First-principles data

Compound	Symmetry	System	Theory	Remark	Result
hydroxylated α-quartz SiO2(0001) surface with a geminal silanol density of 9.7 OH/nm²	-	etch step (*O)2Si(OH)2 + HF(g) → (*O)SiF(OH)2 + *OH (HF breaking the Si-O back bond, with a neighbouring group of the surface as the proton's relay), 1.44 nm² surface cell	transition-state theory on RPBE//r2SCAN+rVV10	r2SCAN+rVV10 missed its lab check on barriers; a higher saddle may lie on the way	log10 of the gas-surface reaction rate per open site in s⁻¹ at 1 Torr and 25 °C, gas phase as the initial state -27.0; log10 of the gas-surface reaction rate per open site in s⁻¹ at 1 Torr and 250 °C, gas phase as the initial state -14.6; log10 of the gas-surface reaction rate per open site in s⁻¹ at 1 Torr and 600 °C, gas phase as the initial state -7.9; log10 of the rate constant (s⁻¹) from the adsorbed state at 25 °C -21.1; log10 of the rate constant (s⁻¹) from the adsorbed state at 250 °C -6.9
perovskite cell of 8 BaTiO3 units with 1 of its titanium atoms replaced by hafnium	-	space group R3m, zero stress, pseudocubic axes with a ≤ b ≤ c	PBEsol	the same calculation in r2SCAN+rVV10 missed its lab check; the cell is polar, so this may be a frozen ferroelectric's response	soft-mode wavenumber along a 160 cm^-1; soft phonon frequency for polarization along b 160 cm^-1; frequency of the soft mode polarized along c 160 cm^-1; relative contribution of the soft mode to the lattice dielectric constant along a 0.23; soft-mode fraction of the ionic dielectric tensor component ε_ion,bb 0.23; fraction of the c-axis ionic permittivity due to the soft mode 0.23
Sc_Al–V_N pair at the 180° (21-30) DW in wurtzite-phase AlN	-	stepped IDB* (a kink each 2½ cells), propagating through movement of those kinks, net defect charge +1, defect coordinates (0.333, 0.667, 0) and (0.667, 0.333, 0) referred to the cell of the nonpolar parent phase, one defect in each 82 Å² of wall	HSE06 on r2SCAN+rVV10 geometries	not checked against measurements; uncorrected for its images' field, which can attract the wall	Eb to the domain wall (positive if attractive) 0.371 eV; energy difference between the two domains (absolute value) 0.000 eV
diamond cubic Si	-	Ge–vacancy pair (Ge_Si–Vac_Si), total magnetization (μB): 1 for q = +1, 0 for q = 0	DD-r2SCAN	the spin is unsure; a lower electronic state was found; such values missed their lab check	vertical optical emission energy, conduction band to defect, charge +1 before capture 0.43 eV; vertical optical transition energy for hole ionization at q = +1 0.72 eV
gas-phase reaction Al(N(CH3)2)2(EtCp) → Al(cyclo[C(CHCH3)CHCHCHCH])(N(CH3)2) + HN(CH3)2	-	-	r2SCAN+rVV10//PBE0-D3(BJ)	the same calculation in ωB97M-V missed its lab check on main-group barriers; the saddle lies below the separated products	one-step enthalpy of activation, 298 K 131.5 kJ/mol
an isolated pair of neutral Ni and Nb atoms	-	lowest electronic state found, spin-unrestricted	scalar-relativistic r2SCAN	-	net number of unpaired electrons at 0.6 Å 5; net number of unpaired electrons at 0.7 Å 3; net number of unpaired electrons at 0.8 Å 3; net number of unpaired electrons at 0.9 Å 3; net number of unpaired electrons at 1 Å 3; net number of unpaired electrons at 1.1 Å 3
In-Ga-Zn oxide (amorphous, 1:1:2 metal atomic ratio)	-	In atom (bonded to 6 O; 2.99 Å from the defect) at interstitial H (charge -1; as a hydroxyl; nearest metals Zn at 2.3 Å, Zn at 2.3 Å, Ga at 2.5 Å, Ga at 2.8 Å and In at 3.0 Å)	HSE06 on r2SCAN geometries	such values missed their lab check, which had only other elements; a learned potential made the glass; metals trap two of the electrons, and in HSE06 such forms are almost never as stable as charge +1	¹¹⁵In quadrupolar coupling constant C_Q -206 MHz
reaction MoI⁻(g) → Mo(g) + I⁻(g)	-	-	ωB97M-V//ωB97X-D3(BJ)	not checked against measurements	ΔE of dissociation at 0 K 1.03 eV
Mg-W co-doped wurtzite GaN with 25% Mg and 8.33% W on the cation sites	-	fully relaxed Ga32Mg12W4N48 supercell, one special quasi-random structure	HSE06	the same calculation in r2SCAN+rVV10 missed its lab check	εxx^∞ (x ⊥ c) 5.25; electronic contribution-only relative permittivity ε∞,33, 3 ∥ c 5.42
reaction of the HF2⁻ anion with Si(CH3)(NH2)2–NHSiH3 (model compound for SiCN) that cleaves the Si–N linkage in water	-	associative attack at 1 molar etchant, with 3 more water molecules included explicitly	r2SCAN-D4/SMD//B3LYP-D4	this method missed its lab check; probably overstates the barrier, as another protonated group would leave first; ωB97M-V's Si-N barriers are far below those from measured etch rates	Gibbs energy of activation at 25 °C taken as the largest increase from the reactants or any preceding minimum 70.3 kJ/mol; log10 of the Eyring rate constant per bond (s⁻¹) at 25 °C and 1 M etchant 0.5
KCu4Sb2	R-3m	r2SCAN structure	PBEsol	-	⟨vF⟩ 8.08 ×10⁵ m/s
wurtzite GaN with La on 16.7% of the cation sites	-	(0001) film at -3% biaxial strain, one quasi-random Ga40La8N48 cell	r2SCAN+rVV10	-	Bader charge of Ga (average) 1.64 e; Bader charge of La (average) 1.83 e; Bader charge of N (average) -1.67 e
gas-phase dissociation AcOtBu → (CH3)3COC(O)CH2 + H	-	parent molecule: tert-butyl acetate	ωB97M-V//ωB97X-D3(BJ)	not checked against measurements	bond cleavage energy at 0 K 4.19 eV
In-Ga-Zn oxide (amorphous, 2:1:2 metal atomic ratio)	-	Ga atom (bonded to 4 O at 1.82 to 1.90 Å), melt-quench model no. 1, without defects	r2SCAN	such values missed their lab check; a learned potential made the glass	nuclear quadrupole coupling constant C_Q of ⁷¹Ga 17.8 MHz; η (EFG) 0.68
hydroxylated w-ZnO(0001) with a bridging OH coverage of 5.6 nm⁻²	-	Cl atom (bonded to Zn of the surface; accepting an H bond from O) of reacted SiCl4 (split into Cl3Si (on O) and Cl (on Zn)), coverage = 0.92/nm2	r2SCAN on r2SCAN+rVV10 geometries	the slab has an unscreened polarization field; other products may be lower	ground-state q_Bader(Cl) -0.71 e; Bader charge of Cl with the core hole (hole charge included) 0.03 e; number of electrons gained by the adsorbate on core-hole formation from Bader analysis, which overestimates the charge transfer 0.22
monoclinic HfO2	P21/c	Mg on Hf's site, net spin 1 μB at charge -1 and 0 μB at charge -2	HISS	one charge is never the lowest (negative U); the host also self-traps holes; such values missed their lab check	vertical emission energy for radiative hole capture at charge state -2 0.18 eV; vertical optical transition energy for hole ionization at q = -1 3.20 eV
(Gd + F)-doped rutile TiO2 (8-f.u. cell, 1 Ti replaced with Gd, 1 O replaced with F)	-	lowest-energy arrangement identified, unstressed, P1, a ≤ b in the ideal rutile setting, single-domain constant-strain response at 0 K	r2SCAN+rVV10 with its own Born charges and ε∞	this method missed its lab check; the cell is polar, so this may be a frozen ferroelectric's response; undoped rutile TiO2 comes out much too soft	static dielectric constant ε0 in the a direction 53.4; static dielectric tensor component εbb 64.9; static permittivity εc 62.5
single gas-phase pair of neutral F and Ca atoms	-	energies in the center-of-mass system, classical scattering by the repulsive branch of the lowest state identified	scalar-relativistic Hartree-Fock	not checked against measurements	σMT(E = 100 eV) 2.26 Å²; σMT(E = 300 eV) 1.29 Å²; σMT(E = 1000 eV) 0.609 Å²; σMT(E = 3000 eV) 0.244 Å²
gaseous W(PF3)	-	name: (trifluorophosphine)tungsten	ωB97M-V//ωB97X-D3(BJ)	a ground state's spin is unsure	W 6s weight in the excess-electron MO of the relaxed anion 52 %; W 5d weight in the excess-electron MO of the relaxed anion 32 %; P 3p weight in the excess-electron MO of the relaxed anion 4 %; contribution from outside the free atoms' occupied shells to the extra electron's orbital in the optimised anion 7 %; r.m.s. radius of the attached electron's orbital in the geometry-optimised anion 2.0 Å
amorphous In-Ga-O with In:Ga = 1:1	-	O atom (bonded to 1 In and 2 Ga; 3.79 Å from the defect) at interstitial H (charge -1; as a hydroxyl; nearest metals Ga at 2.5 Å, In at 2.7 Å, Ga at 2.8 Å, In at 3.1 Å and Ga at 3.3 Å)	LAK on r2SCAN geometries	such values missed their lab check; a learned potential made the glass; it may ionize in a larger cell; metals trap two of the electrons, and in HSE06 such forms are almost never as stable as charge +1; includes a lasting rearrangement of the glass	¹⁷O quadrupolar coupling constant C_Q 3.94 MHz
pristine W(110)	-	reaction Mo(NtBu)2(NMe2)2 → C12H29MoN4* + H* (by C-H scission; Mo(NtBu)2(NMe2)2 = bis(tert-butylimido)bis(dimethylamido)molybdenum), A = 1.48 nm², P = 10 Pa	transition-state theory on rev-vdW-DF2//r2SCAN+rVV10	this method missed its lab check on sticking probabilities; with estimated vibrations	log10 of the net turnover frequency in s⁻¹ at 150 °C, neglecting competing reactions 4.2; log10 of the net turnover frequency in s⁻¹ at 250 °C, neglecting competing reactions 4.1; log10 of the net turnover frequency in s⁻¹ at 350 °C, neglecting competing reactions 4.1; log10 of the net turnover frequency in s⁻¹ at 450 °C, neglecting competing reactions 4.0
single gas-phase pair of neutral Fe and Br atoms	-	for the lowest-energy unrestricted determinant found	scalar-relativistic CCSD(T)	unlike r2SCAN's	net number of unpaired electrons at 0.4 Å 1; net number of unpaired electrons at 1 Å 1
HgTl	Pm-3m	at the r2SCAN equilibrium geometry	r2SCAN + Boltzmann transport with a constant mean free path	not checked against measurements	transverse ordinary magnetoresistance Δρ/ρ0 (three-axis mean, B × mean free path = 100 T·nm) 0.36 %; transverse ordinary magnetoresistance Δρ/ρ0 (three-axis mean, B × mean free path = 1000 T·nm) 13 %; three-axis-averaged longitudinal orbital magnetoresistance at Bλ = 100 T·nm 0.13 %; three-axis-averaged longitudinal orbital magnetoresistance at Bλ = 1000 T·nm 4.3 %
glassy Ga2O3	-	O atom (neighbours Ga at 1.84 Å (which has 4 O), Ga at 1.90 Å (5 O), Ga at 1.91 Å (3 O); 3.06 Å from the defect) at an O vacancy (charge 0; the missing O was bonded to 3 Ga; nearest metals Ga at 1.5 Å, Ga at 1.7 Å, Ga at 2.2 Å, Ga at 3.3 Å and Ga at 3.5 Å), spectral broadening 1 eV, measured ZnO peak used as the energy calibration standard	r2SCAN with half a core hole	such values missed their lab check; a learned potential made the glass	O K-edge onset energy (σ = 0.25 Mb) 532.82 eV; O K-edge XAS centroid (528–548 eV) 539.58 eV; O K-edge XAS peak position (1st of 2 peaks) 539.4 eV; O K-edge photoabsorption peak location (no. 2 of 2) 542.9 eV